DFT results

At the r²SCAN level, Fe5Sn (111) (C2/m) shows a surface energy of 2.05 J m⁻².

At the r²SCAN level, CsYCdTe3 (130) (Cmcm) shows a surface energy of 0.28 J m⁻².

At the r²SCAN level, the (101) surface of Ni5SiB (P4/mmm) shows a surface energy of 2.46 J m⁻².

At the r²SCAN level, GaAlO3 (011) (Pna21) (remark: may be polar) shows a surface energy of 1.31 J m⁻².

At the r²SCAN level, the (211) surface of Rb3YF6 (I4/mmm) (remark: perhaps lowered by a distortion) shows a surface energy of 0.10 J m⁻².

According to r2SCAN+rVV10, the (103) surface of MgCdSi2P4 (I-4) has a surface energy of 1.12 J m⁻².

At the r²SCAN level, the (041) surface of MoAl4 (Cm) shows a surface energy of 1.61 J m⁻².

According to r²SCAN, ZnInGeAs3 (112) (I-42d) (remark: may be polar) has a surface energy of 0.75 J m⁻².

At the r²SCAN level, the (010) surface of CaAg16Cd7Si8S32 (Cm) shows a surface energy of 0.54 J m⁻².

At the r²SCAN level, the (102) surface of NaPt2Ga4 (Pnma) shows a surface energy of 0.83 J m⁻².

At the r²SCAN level, TaGe (101) (Cmcm) shows a surface energy of 0.88 J m⁻².

At the r²SCAN level, the (02-21) surface of Hf2V3Co (R-3m) (no spin) shows a surface energy of 2.64 J m⁻².